Simulation summary

We ran r²SCAN+U+rVV10 on KSn2VF8 in P-1 and found that its mean spins with what they induce (V) is 2 μB.
When K2PaIrO6 in Fm-3m is calculated with r2SCAN meta-GGA (remark: With all its spins parallel, the crystal lies 8.6 meV per spin above this order in r2SCAN, which is far more than in the model. So its spins don't follow the model, and none of these values can be relied on), the mean spins with what they induce (Ir) is 1.76 μB.
We ran r²SCAN+U on Na4CoO3 in Cc and found that its mean spins with what they induce (Co) is 3 μB.
When Cs2NaMo3F12 in R-3m is calculated with r²SCAN+U, the mean spins with what they induce (Mo) is 3 μB.
We ran r²SCAN+U+rVV10 on Rb3V2Br9 in P63/mmc and found that its mean spins with what they induce (V) is 2 μB.
We ran r2SCAN meta-GGA on Zr4MnIr3 in I4/mmm and found that its mean spins with what they induce (Mn) is 3.12 μB.
When Sc4CoNi2Rh in R-3m is calculated with r2SCAN meta-GGA, the mean spins with what they induce (Co) is 1.67 μB.
When Cs3MnCl7 in P4/mbm is calculated with r²SCAN+U+rVV10, the mean spins with what they induce (Mn) is 3 μB.
We ran r²SCAN+U on Y2CuB4O10 in P21/c and found that its mean spins with what they induce (Cu) is 1 μB.
We ran r2SCAN meta-GGA on CaAgGe2O6 in C2/c and found that its mean spins with what they induce (Ag) is 1 μB.
When BaSrMnS3 in Cmcm is calculated with r2SCAN meta-GGA, the mean spins with what they induce (Mn) is 4.92 μB.
We ran r2SCAN meta-GGA on Sr2NiSbO6 in C2/m and found that its mean spins with what they induce (Ni) is 1 μB.
We ran r2SCAN meta-GGA on Y2CoC4 in Ibam and found that its mean spins with what they induce (Co) is 0.78 μB.
When Ag4CoF7 in P-1 is calculated with r²SCAN+U, the mean spins with what they induce (Co) is 4 μB.
We ran r2SCAN meta-GGA on Y2Co2Ag in Cmmm and found that its mean spins with what they induce (Co) is 1.03 μB.
When Tl2Cr2SnSe6 in C2/m is calculated with r²SCAN+rVV10, the mean spins with what they induce (Cr) is 3 μB.
We ran r²SCAN+U+rVV10 on Rb2MnCl4 in I4/mmm and found that its mean spins with what they induce (Mn) is 5 μB.
When TiVRu2 in Fm-3m is calculated with r2SCAN meta-GGA, the mean spins with what they induce (V) is 0.61 μB.
We ran r²SCAN+U+rVV10 on Cs2LiMoBr6 in Fm-3m and found that its mean spins with what they induce (Mo) is 3 μB.
When CeMn(AsO4)2 in I-4m2 is calculated with r²SCAN+U, the mean spins with what they induce (Mn) is 5 μB.
We ran r²SCAN+rVV10 on C14H16MnN2O6 in P21/c and found that its mean spins with what they induce (Mn) is 5 μB.
We ran r2SCAN meta-GGA on La4Ag3Sn in I4/mmm and found that its mean spins with what they induce (La) is 0.18 μB.
When KTlReF6 in P-31c is calculated with r2SCAN meta-GGA, the mean spins with what they induce (Re) is 3 μB.
When MgMnInCl5 in C2/c is calculated with r²SCAN+U+rVV10, the mean spins with what they induce (Mn) is 5 μB.